[r²SCAN+rVV10] MgSb2Se4 (#36): formation energy = -0.6 eV per atom